Simulation summary

Within r²SCAN+rVV10, MoNbTe<sub>4</sub> (R3m) (under an applied pressure of 1.5 GPa) is found to have an average volume per atom of 25.3 Å3/atom. Mn<sub>2</sub>WVTa<sub>4</sub> (P4/mmm) (+3% equibiaxial strain in (001), other strain components zero) was studied in r²SCAN, where its DOS within ~0.2 eV of E<sub>F</sub> equals 0.736 states/eV per atom, its energy difference ΔE with respect to the unstrained lattice equals 45.28 meV/atom and its mean in-plane stress σ<sub>∥</sub> (positive = tensile) equals 14.58 GPa. Within HSE, PdGeF6 (R-3m) is found to have an average volume per atom of 16.3 Å3/atom. Rb2TeSeS4 (P1) (uniaxially strained by +1.2% along [001]) was studied in HSE, where its calculated band gap equals 2.06 eV. AuCuNi<sub>6</sub> (P2/m) was studied in r²SCAN, where its spin polarisation in the vicinity of the Fermi level equals -64.43 % and its highest spin moment of any atom equals 0.694 Bohr magnetons. Within MACE-MPA-0 (machine-learned potential), InFeY (C2/m) (under an applied pressure of 8 GPa) is found to have an average volume per atom of 19.7 Å3/atom. bismuth tantalate (P2/c) (lattice parameters set to InTaO<sub>4</sub> values) was studied in r²SCAN, where its nearest-neighbor distance averaged over all atoms equals 1.953 Å and its average nearest-neighbor distance at the 6-coordinate Bi site equals 2.295 Å. PbLa2Nb2O9 (I4/mmm) was studied in HSE, where its theoretical density equals 6.915 g/cm^3, its nearest-neighbor distance averaged over all atoms equals 2.110 Å, its lattice parameter along the a axis equals 3.949 Å, its c-axis lattice parameter equals 25.10 Å and its average nearest-neighbor distance at the 12-coordinate Pb site equals 2.793 Å. Within r²SCAN+D3(BJ), C<sub>5</sub>H<sub>12</sub>Cl<sub>2</sub>N<sub>4</sub>OZn (P-1) (under an applied pressure of 3 GPa) (remark: doubtful: two programs disagree under rVV10) is found to have a harmonic mean of the directional hole effective masses of 4.619 mₑ. Sc2TaNbN4O2 (Pm) was studied in r²SCAN (remark: doubtful), where its CBM effective mass equals 1.44 mₑ. GaPdCa (P2<sub>1</sub>/c) ((100)-plane biaxial strain: +3%) was studied in HSE, where its DOS within ~0.4 eV of E<sub>F</sub> equals 0.304 states/eV per atom. Within r²SCAN, LaCuO3 (Pm-3m) (at 16 GPa) is found to have a DOS within ~0.2 eV of E<sub>F</sub> of 0.203 states/eV per atom. LuSiO (R-3m) was studied in r²SCAN-L, where its calculated band gap equals 0.88 eV. Within OFR2, Heusler AlCo<sub>2</sub>Zr is found to have a net magnetic moment μ of 0.25 μ_B/atom. As measured, it has a saturation moment per atom of 0.152 μB (L2_1). Ba2GaNbO6 (P4/mmm) was studied in r²SCAN+D3(BJ)-ATM, where its lowest optical phonon frequency at Γ (imaginary shown as negative) equals -77.65 cm^-1, its average high-frequency dielectric constant equals 4.983 and its zero-frequency electronic refractive index (directional average) equals 2.232. Within HSE06+BSE, hafnium orthosilicate (I4<sub>1</sub>/amd) is found to have a binding energy E<sub>b</sub> of the lowest-energy direct exciton of 1.024 eV, an excitation energy of the lowest-lying bright excitonic state of 6.605 eV and a real part of the complex refractive index at 589 nm with excitonic effects of 2.018.